DFT results

1. Ba2CaPd3O6 (Fmmm, no. 69), (001) surface plane, top layer a half-occupied layer of Ba, then 2 O, from the bulk band edges: r2SCAN electron affinity χ 0.62 eV
2. Cu2ZnSiTeS3 (Cm, no. 8), missing Cu atom: HSE06 charge-state transition level (0/-1) referenced to the VBM 0.11 eV, charge-state transition level (0/-1) under the CBM 1.74 eV
3. BaYCuTe3 (Cmcm, no. 63), Fe incorporated on the Cu sublattice: r2SCAN+rVV10 with HSE06 band edges no. of unpaired e⁻ (charge +1) 4, no. of unpaired e⁻ (charge 0) 3
4. monoclinic gallium(III) oxide, Hf-Ge pair (Hf_Ga–Ge_Ga): PBE0 (remark: at or just beyond a band edge in HSE06) charge-state transition level (+2/0) referenced to the VBM 4.60 eV, charge-state transition level (+2/0) under the CBM 0.30 eV
5. LaCoZn2 (Cmcm, no. 63), (100) surface plane, top layer LaCoZn2, then LaCoZn2: r2SCAN E_surf 1.18 J/m2
6. Sc3NiC4 (Immm, no. 71), neutral missing Ni atom, at the Ni-rich extreme: r2SCAN formation energy of the unrelaxed defect 3.28 eV, net magnetic moment change Δμ 0.0 Bohr magnetons
7. CaIrGe3 (I4mm, no. 107), (001) surface plane, top layer a half-occupied layer of Ca, then Ir: r2SCAN WF 3.02 eV
8. Bi2MgO4 (C2/m), F on O's site, site 4i at 0.38 0 0.55: r2SCAN with HSE06 band edges no. of unpaired e⁻ (charge +1) 0.00, no. of unpaired e⁻ (charge 0) 1, no. of unpaired e⁻ (charge -1) 0.00
9. HfTi6Sn4 (R-3m), (0001) surface, ending in Sn over 3 Ti: r2SCAN sphere-integrated magnetic moment of the topmost titanium atoms 0.93 Bohr magnetons
10. Bi4In2S9 (P-3c1, no. 165), (0001) surface plane, top layer Bi, then 3 S and Bi, from the bulk band edges: HSE06 electron affinity χ 3.66 eV
11. zinc cyanamide (I-42d, no. 122), Si incorporated on the N sublattice: HSE06 (remark: further charges may be stable) zero-phonon line energy E_ZPL for capture of an electron by the defect with charge 0 2.07 eV, relaxation energy for electron capture in charge state 0 0.91 eV, average phonon energy for electron capture in charge state 0 90 meV, classical NMP barrier (e⁻ capture, initial charge state 0) 0.37 eV, luminescence band maximum for radiative capture of an electron by the defect with charge 0 1.16 eV, emission bandwidth at 300 K for electron capture by a center of charge 0 0.69 eV
12. Ag2SnTe2S (Cmc21, no. 36), (100) surface plane, top layer Te, then Ag: r2SCAN+rVV10 Te surface-atom displacement along the outward normal, referenced to the slab center 0.05 angstrom